DFT results

Cd2Hg5Te7 [I-4m2], In substituting for Hg (site 1 of 3), 1 in 10 / r2SCAN+SOC (remark: doubtful: it includes the strain energy of another functional's geometry) / ΔE_sub 0.07 eV
ordered NbMoS1.5Se2.5 [P3m1, No. 156], Cr on the Nb site (CrNb) (site 2 of 2), 1-in-6 replacement / PET-OMat-S (machine-learned potential) (remark: doubtful: it includes the strain energy of another functional's geometry) / ΔE_sub 1.08 eV
IrGe4 [P3121], Be substituting for Ir, 1 in 6 / SevenNet-l3i5 (machine-learned potential) / ΔE_sub 2.15 eV
lanthanum cobalt telluride (La6CoTe2) [P31m, No. 157], Sr on the La site (SrLa) (13-fold site), 1-in-18 replacement / r2SCAN+SOC (remark: doubtful: it includes the strain energy of another functional's geometry) / ΔE_sub 0.40 eV
SrRh6GeAs3 [P-6m2, No. 187], Sn on the As site (SnAs), 1-in-9 replacement / r2SCAN+SOC (remark: doubtful: it includes the strain energy of another functional's geometry) / ΔE_sub 0.58 eV
Nb3TiC2Sn2 [P3m1, No. 156], As on the Sn site (AsSn) (next to 6 Nb and 6 Sn), 1-in-8 replacement / DFT-r2SCAN / ΔE_sub -0.38 eV
Pb2Sn2HgS5 [Cm], Cl substituting for S (site 5 of 5), 1 in 15 / PET-OMat-S (machine-learned potential) / ΔE_sub -0.80 eV
Ir-Co-Ag-Cu compound IrCo3Ag3Cu [P-4m2, No. 115], In on the Ir site (InIr), 1-in-4 replacement / DFT-r2SCAN (remark: doubtful: it includes the strain energy of another functional's geometry) / ΔE_sub -1.01 eV
Sc10Ge3Te3 [P31m], As substituting for Ge, 1 in 9 / DFT-HSE06 / ΔE_sub -0.65 eV
ordered Ga1.5Al0.5Se0.5Te2.5 [Cm, No. 8], As on the Te site (AsTe) (site 2 of 5), 1-in-15 replacement / DFT-HSE06 (remark: doubtful: it includes the strain energy of another functional's geometry) / ΔE_sub 0.91 eV
scandium rhodium arsenide (ScRhAs) [P31m, No. 157], Si on the As site (SiAs) (next to 6 Rh and 3 Sc), 1-in-9 replacement / SevenNet-l3i5 (machine-learned potential) / ΔE_sub -0.94 eV
Ti-Cu-Al compound TiCuAl2 [R-3m, No. 166], Zn on the Cu site (ZnCu) (next to 6 Cu and 6 Ti), 1-in-8 replacement / DFT-PBEsol / ΔE_sub -0.26 eV
CdHg2Se2Te [Cm, No. 8], S on the Te site (STe), 1-in-6 replacement / r2SCAN+D3(BJ) / ΔE_sub -0.31 eV
calcium rhodium phosphide (Ca2Rh3P) [R-3m, No. 166], Pd on the Rh site (PdRh), 1-in-12 replacement / DFT (LDA) (remark: doubtful: it includes the strain energy of another functional's geometry) / ΔE_sub -0.24 eV
Pd-Zn-Bi compound Pd5ZnBi [P4/mmm, No. 123], Sb on the Bi site (SbBi), 1-in-4 replacement / vdW-DF-C09 (remark: doubtful: it includes the strain energy of another functional's geometry) / ΔE_sub -0.56 eV
YGe2NbO8 [I-4m2], Fe substituting for Ge (site 1 of 2), 1 in 6 / DFT-PBEsol / ΔE_sub 2.29 eV